Calculated properties

r²SCAN+rVV10 run on single hafnium adatom on suspended monolayer PtSe2 (1T polytype) without defects, adsorption site, 48-atom periodic sheet finished: highest occupied molecular orbital (HOMO) energy with respect to the vacuum on the atom's side of the sheet = -5.49 eV, LUMO level, with the atom-side vacuum level as zero = -4.54 eV
DFT-r2SCAN run on beta-trisilicon tetranitride in P63/m, sulfur dopant on a nitrogen site, lowest-energy configuration for each charge state (remark: not checked against measurements) finished: min eig(Pij), elastic dipole tensor, q = -3, EF − E_VBM = 0 (positive for expansion) = -8.8 eV, intermediate principal double-force moment of the defect (elastic dipole, positive = expansive), charge -3, Fermi level at the top of the valence band = 0.8 eV, P1 in the -3 charge state for EF = Ev (elastic dipole principal values ordered P1 ≥ P2 ≥ P3, positive for dilatation of the crystal) = 24.0 eV
PBE0-D3(BJ)//ωB97X-D3(BJ) run on dissociative electron ionisation of an isolated IrCl(NH2) molecule into Ir(NH2)⁺, atomic chlorine and 2 outgoing electrons (remark: not checked against measurements; a ground state's spin is unsure) finished: thermodynamic energy threshold E_thr at 0 K = 11.89 eV
scalar-relativistic ωB97M-V run on isolated neutral P–Ar atom pair, energy: CM frame, scattering: classical, potential: repulsive part, state: lowest found (remark: not checked against measurements) finished: cross section for momentum transfer at an energy of 100 eV = 3.37 Å², cross section for momentum transfer at an energy of 300 eV = 1.86 Å², cross section for momentum transfer at an energy of 1000 eV = 0.797 Å², cross section for momentum transfer at an energy of 3000 eV = 0.340 Å²